DFT results

Formula & Space group & Case & Method & Remark & Result \\
\hline
monoclinic ScBi4SbTe9 & Cm & isolated sheet, 2-layer-thick film & MS-B86bl & doubtful & ionization potential 5.26 eV \\
monoclinic LiCrBr4 & P2/m & isolated sheet, 1L & DFT-HSE06 & doubtful: it includes the strain energy of another functional's geometry & energy of formation -1.32 eV per atom \\
tetragonal Sc2PdAu & P4/mmm & Hf-for-Sc substitution, on 1 of 16 sublattice sites & SOGGA11 & - & density of states within about 0.4 eV of the Fermi level 0.721 states/eV per atom \\
tetragonal Nb8Au (100) surface & I4/mmm & 4.8 Å thick film & optB88-vdW & doubtful: it includes the strain energy of another functional's geometry & surface energy 2.76 J/m² \\
tetragonal Y3Pd2Zn & P4/mmm & Co-for-Pd substitution, on 1 of 8 sublattice sites & WC & doubtful: it includes the strain energy of another functional's geometry & substitution energy 1.66 eV \\
Y8ON3 & C222 & - & DFT (LDA) & doubtful: it includes the strain energy of another functional's geometry & energy of mixing from Y2O and Y2N in the I41/amd structure -11.12 meV/atom \\
tetragonal Ir2ZnAl & P4/mmm & - & r2SCAN+D3(BJ)-ATM & - & density of states within about 0.4 eV of the Fermi level 0.266 states/eV per atom \\
orthorhombic Al3PAsSb & C2221 & neutral P self-interstitial, 24-atom supercell, elemental reference states & DFT-HSE06 & doubtful: it includes the strain energy of another functional's geometry & defect formation energy 2.84 eV \\